Simulation summary

- Cl substituting for Si at the coincidence interface of Pnma NiSi(010) with Ta-terminated WC-type TaN(0001), solute at an Si site, 1.0 Å from the interface plane, 1.42 nm² of interface per solute atom, matching 5:19 surface unit cells, rotated 7.4°, TaN at 3.5% and -3% strain: r2SCAN (remark: not checked against measurements; an idealized interface, with no sites tried inside the TaN) impurity segregation energy with respect to a substitutional lattice site in bulk NiSi (negative if bound) -0.59 eV
- Ti_Si substitutional defect at the (111) twin boundary in MnP-type NiSi, most open Si substitutional site, solute coverage 1/1.14 nm⁻²: r2SCAN (remark: not checked against measurements) impurity segregation energy with respect to a substitutional lattice site in bulk NiSi (negative if bound) -0.13 eV